Computed values

Formula; Symmetry; Functional; R2SCAN gap with the coupling [eV]; experimental value
Ba1 P2 Si1; I-42d; r2SCAN + spin-orbit coupling; 1.02; -
SrGaGeH; P3m1; r2SCAN + spin-orbit coupling; 0.80; -
Se2 Sn1; R-3m; r2SCAN + spin-orbit coupling; 0.59; Se2 Sn1 (CdI2 type, P-3m1): band gap 0.97 eV (single crystal, 300 K, indirect, forbidden transitions, optical absorption edge)
Mo1 O6 Te1; R-3; r2SCAN + spin-orbit coupling; 1.99; -
Br6 In2 Na1 Y1; R3; r2SCAN + spin-orbit coupling; 3.50; -
C10H12N2O; P-1; r2SCAN + spin-orbit coupling; 2.90; -
C10H10N4O6; Fdd2; r2SCAN + spin-orbit coupling; 2.08; -
C20H26N4O6; P-1; r2SCAN + spin-orbit coupling; 3.32; -
Cs1 Li1 O4 Y2; Cmcm; r2SCAN + spin-orbit coupling; 4.14; -
S1 Sn1; P212121; r2SCAN + spin-orbit coupling; 1.46; S1 Sn1 (α, herzenbergite): band gap 1.1 eV (bulk)
KTlI2; R-3m; r2SCAN + spin-orbit coupling; 3.03; -
Al1 Bi1 S4 Sr1; P21/m; r2SCAN + spin-orbit coupling; 1.73; -